Simulation summary

HSE12s run on (010) orthorhombic La₅IrGa₂ surface (Pbam), thickness t = 6.0 Å finished: density of states within about 0.2 eV of the Fermi energy = 0.781 states/eV per atom
HSE06 hybrid DFT run on CaCo₂Si₂, (100)-oriented film, thickness of about 10 Å, with substitution of the outermost Co by Pd finished: density of states within about 0.2 eV of the Fermi energy = 0.349 states/eV per atom
r²SCAN+rVV10 run on (10-11) rhombohedral Co₂ZnSn₄ surface (R-3m), thickness t = 7.2 Å finished: density of states within about 0.2 eV of the Fermi energy = 0.664 states/eV per atom
r²SCAN+rVV10 run on NiAlGe (F-43m), (110) surface, 9.9 Å film (remark: doubtful) finished: density of states within about 0.2 eV of the Fermi energy = 0.319 states/eV per atom
DFT-LDA run on (100) monoclinic BiMnSe₃ surface (P2₁/m), thickness t = 12.0 Å finished: density of states within about 0.2 eV of the Fermi energy = 0.463 states/eV per atom, electron spin polarization in an energy window around EF = 8.33 %, highest spin magnetic moment among all atomic sites = 3.957 μB
HSE06 hybrid DFT run on V2AlC, (11-20) film, about 7 Å thick (on the ordered crystal's own axes), with Sn for the outermost Al finished: density of states within about 0.2 eV of the Fermi energy = 0.375 states/eV per atom
DFT-LDA run on Zr5Ti4Ir4 (I4/m), (110) surface, 14.9 Å film finished: density of states within about 0.2 eV of the Fermi energy = 1.128 states/eV per atom
BLYP run on La5NS4 (R-3m), (010) surface, 7.9 Å film finished: density of states within about 0.2 eV of the Fermi energy = 0.661 states/eV per atom
HISS run on (110) cubic CaLaZnIn surface (F-43m), thickness t = 10.7 Å (remark: doubtful) finished: density of states within about 0.2 eV of the Fermi energy = 0.496 states/eV per atom
rev-vdW-DF2 run on (110) tetragonal La₂ZnIn surface (P4/mmm), thickness t = 10.6 Å (remark: doubtful: the cells may differ in a second way, such as a distortion that only some of them made, so their differences needn't come from the stated change) finished: density of states within about 0.2 eV of the Fermi energy = 0.913 states/eV per atom
DFT (PBEsol) run on MgCu₂In, (110)-oriented film, thickness of about 11 Å, with substitution of the outermost Cu by Au finished: density of states within about 0.2 eV of the Fermi energy = 0.303 states/eV per atom
r2SCAN meta-GGA run on (100) monoclinic Sc₅GeS₅ surface (C2/m), thickness t = 11.0 Å finished: density of states within about 0.2 eV of the Fermi energy = 0.395 states/eV per atom
HSE06 hybrid DFT run on hexagonal La₆GaSb₂ (P-62m) finished: density of states within about 0.2 eV of the Fermi energy = 0.957 states/eV per atom
DFT (PBEsol) run on Au3Ag2Sn3 (P63/mcm), (10-11) surface, 11.2 Å film finished: density of states within about 0.2 eV of the Fermi energy = 0.359 states/eV per atom
r2SCAN meta-GGA run on La₂AuCu, (110)-oriented film, slab thickness of about 8 Å, surface indexed in the ordered cell finished: density of states within about 0.2 eV of the Fermi energy = 0.898 states/eV per atom
optB88-vdW run on ScZnIn₂, (001)-oriented film, ~7 Å thick ({0001} of the parent hexagonal lattice) (remark: doubtful) finished: density of states within about 0.2 eV of the Fermi energy = 0.700 states/eV per atom
r²SCAN+SOC run on (001) orthorhombic V₆W₅Mo surface (Immm), thickness t = 12.9 Å finished: density of states within about 0.2 eV of the Fermi energy = 0.873 states/eV per atom
r2SCAN meta-GGA run on (101) tetragonal Sc₅Au₄In surface (P4/mmm), thickness t = 13.2 Å finished: density of states within about 0.2 eV of the Fermi energy = 0.636 states/eV per atom
DFT (PBEsol) run on (010) orthorhombic NbPtSi surface (Pnma), thickness t = 3.8 Å finished: density of states within about 0.2 eV of the Fermi energy = 0.840 states/eV per atom
DFT (PBEsol) run on (100) orthorhombic WPd₂ surface (Immm), thickness t = 6.9 Å finished: density of states within about 0.2 eV of the Fermi energy = 0.932 states/eV per atom
r2SCAN meta-GGA run on (110) tetragonal Hf₄NbC₂N₃ surface (I4mm), thickness t = 4.5 Å finished: density of states within about 0.2 eV of the Fermi energy = 0.476 states/eV per atom
vdW-DF-C09 run on (001) tetragonal ZrNiSi surface (I4/mmm), thickness t = 6.5 Å finished: density of states within about 0.2 eV of the Fermi energy = 1.476 states/eV per atom
DFT (PBEsol) run on (001) tetragonal Fe₄Pd₄Ni surface (I4/mmm), thickness t = 3.6 Å (remark: doubtful) finished: density of states within about 0.2 eV of the Fermi energy = 1.072 states/eV per atom, electron spin polarization in an energy window around EF = -61.03 %
DFT (PBEsol) run on (110) tetragonal FeCo₂Pt₅Ni₂ surface (P4/mmm), thickness t = 3.8 Å finished: density of states within about 0.2 eV of the Fermi energy = 1.390 states/eV per atom, electron spin polarization in an energy window around EF = -54.14 %, highest spin magnetic moment among all atomic sites = 3.129 μB
rMS-RPBEl run on tetragonal SmSF (P4/nmm) finished: density of states within about 0.2 eV of the Fermi energy = 1.950 states/eV per atom, electron spin polarization in an energy window around EF = 99.68 %, highest spin magnetic moment among all atomic sites = 5.104 μB
HSE06 hybrid DFT run on (11-20) rhombohedral La₂PtAl surface (R3m), thickness t = 13.6 Å finished: density of states within about 0.2 eV of the Fermi energy = 0.647 states/eV per atom
BEEF-vdW run on (010) orthorhombic RuCo₅Al₆ surface (Cmmm), thickness t = 18.1 Å finished: density of states within about 0.2 eV of the Fermi energy = 0.478 states/eV per atom
DFT (PBEsol) run on (110) cubic Hf₂CuGa surface (Fm-3m), thickness t = 4.6 Å finished: density of states within about 0.2 eV of the Fermi energy = 1.358 states/eV per atom
DFT (PBEsol) run on (110) tetragonal RhPt surface (P4/nmm), thickness t = 7.7 Å finished: density of states within about 0.2 eV of the Fermi energy = 1.661 states/eV per atom
HSE06 hybrid DFT run on (100) tetragonal MgHfBi surface (P4/nmm), thickness t = 4.3 Å finished: density of states within about 0.2 eV of the Fermi energy = 0.812 states/eV per atom
HSE06 hybrid DFT run on Ca₆Pt₅Ag, (010)-oriented film, approx. thickness: 7 Å, orientation: {110} (parent cubic basis), substitution: Sr for outermost Ca (remark: doubtful) finished: density of states within about 0.2 eV of the Fermi energy = 0.200 states/eV per atom
r²SCAN+rVV10 run on (10-10) delta-Pd₂Al₃ surface, thickness t = 14.6 Å finished: density of states within about 0.2 eV of the Fermi energy = 0.276 states/eV per atom